MgPtSn in F-43m, neutral Pt-on-Sn antisite, 24-atom cell | MS2 | N(E) within ~0.4 eV of E_F 0.445 states/eV per atom
HfCoGe in P4/nmm, no. 129 | DFT (PBEsol) | N(E) within ~0.4 eV of E_F 0.705 states/eV per atom
1T-palladium ditelluride, I substitutional on Te, x_I = 8.33% | DFT (r2SCAN) | N(E) within ~0.4 eV of E_F 0.475 states/eV per atom
Sc4ZnPt7 in C2, far pair | r2SCAN+SOC | N(E) within ~0.4 eV of E_F 0.315 states/eV per atom
Mg7In in C2/m, neutral N interstitial, 32-atom cell | TASK | N(E) within ~0.4 eV of E_F 0.317 states/eV per atom
Pt3NiSe8 in R-3m | DFT (r2SCAN) | N(E) within ~0.4 eV of E_F 0.192 states/eV per atom
VHfTaC3 in P3m1, no. 156 | DFT-LDA | N(E) within ~0.4 eV of E_F 0.326 states/eV per atom
Pd2Au2Cu in C2/m, no. 12, Cd substitutional on Pd (next to 7 Au, 3 Cu and 2 Pd), x_Cd = 25% | DFT (PBEsol) | N(E) within ~0.4 eV of E_F 0.389 states/eV per atom
SrCa2Au in P4mm, neutral Au-on-Ca antisite (next to 4 Au, 8 Ca and 1 Sr), 32-atom cell | DFT (PBEsol) | N(E) within ~0.4 eV of E_F 0.873 states/eV per atom
Ge3Si3C2 in Pm | optPBE-vdW | N(E) within ~0.4 eV of E_F 0.161 states/eV per atom
Hf2NiCu3Ga2 in P3m1, no. 156, neutral Cu on the Ga site (next to 6 Cu), 32 atoms/cell | hybrid DFT (HSE06) | N(E) within ~0.4 eV of E_F 0.351 states/eV per atom
Ta2NbWS8 in P-6m2, no. 187 | DFT-LDA | N(E) within ~0.4 eV of E_F 0.508 states/eV per atom
SrPd2GeP in I4mm | hybrid DFT (HSE06) | N(E) within ~0.4 eV of E_F 0.342 states/eV per atom
Sr2Pt5Ag5 in Pmmm, Li substituting for Ag (12-fold site), 1 in 10 | hybrid DFT (HSE06) | N(E) within ~0.4 eV of E_F 0.268 states/eV per atom
Sr2Pd4GeAs3 in C222, no. 21, Na substitutional on Sr, substitution level 1/6 | DFT (r2SCAN) | N(E) within ~0.4 eV of E_F 0.490 states/eV per atom
Y3Pt2AuZn3 in P31m, no. 157, Ni substitutional on Pt, substitution level 1/6 | r2SCAN-L | N(E) within ~0.4 eV of E_F 0.660 states/eV per atom
HfZrTaS6 in P3m1, no. 156, Cr substitutional on Ta, substitution level 1/4 | hybrid DFT (HSE06) | N(E) within ~0.4 eV of E_F 0.165 states/eV per atom | degree of spin polarisation around E_F 6.61 % | largest atomic spin magnetic moment 3.007 μB
Y8Nb4Ir16GaSi11 in Imm2, no. 44 | vdW-DF-cx | N(E) within ~0.4 eV of E_F 0.566 states/eV per atom
ScMnCo2C in P4/mmm | DFT (r2SCAN) | N(E) within ~0.4 eV of E_F 0.661 states/eV per atom | degree of spin polarisation around E_F -5.80 % | largest atomic spin magnetic moment 2.303 μB
Zr3Se4 in P-1 | DFT (PBEsol) | N(E) within ~0.4 eV of E_F 0.566 states/eV per atom
TaSn2SSe5 in P3m1, no. 156, neutral S on the Se site (site 2 of 5), 36 atoms/cell | r2SCAN+rVV10 | N(E) within ~0.4 eV of E_F 0.234 states/eV per atom
Ti2InN in R3m, neutral In vacancy, 28-atom cell | DFT (r2SCAN) | N(E) within ~0.4 eV of E_F 0.600 states/eV per atom
2H-niobium disulphide | SG4 | N(E) within ~0.4 eV of E_F 0.712 states/eV per atom
Nb3Te4 in P63/m, no. 176, Sc substitutional on Nb, x_Sc = 16.7% | MGGAC | N(E) within ~0.4 eV of E_F 0.423 states/eV per atom